Calculated properties

Task: estimate the DFT-HSE06 result for the (10-11) surface plane of rhombohedral MnCaSr3O6 in #167 (O termination above SrCa, from the bulk band edges).
Answer: EA 0.53 eV

Q: What does DFT-r2SCAN give for the (1-10) surface plane of triclinic CuGd3O6 in #2 (O termination above O and O, from the bulk band edges)?
A: The EA is 5.04 eV.

Q: What does DFT-HSE06 give for the (0001) surface plane of rhombohedral GdTlTe2 in #166 (half a layer of Tl termination above Te, from the bulk band edges)?
A: The EA is 2.48 eV.

Q: What does DFT-HSE06 give for the (001) surface plane of orthorhombic InLaO3 (O termination above 2 O and La, from the bulk band edges)?
A: The EA is 1.80 eV.

Task: estimate the DFT-HSE06 result for the (001) surface plane of monoclinic Ag2B2Se3S in #5 (half a layer of S termination above B, from the bulk band edges).
Answer: EA 3.64 eV

Q: What does DFT-r2SCAN give for the (100) surface plane of tetragonal In3Ru in #136 (RuIn2 termination above RuIn2, from the bulk band edges)?
A: The EA is 3.90 eV.

Task: estimate the DFT-r2SCAN result for the (10-10) surface of Mg2CdO3 in P-3m1 (ending in O (out of MgO) over Mg (out of MgO) and CdO, from the bulk band edges).
Answer: EA 5.30 eV

Task: estimate the DFT-HSE06 result for the (311) surface of Sm2SCl4 in C2/c (ending in 2 Cl over SCl, from the bulk band edges) (remark: 4f levels left out).
Answer: EA 3.35 eV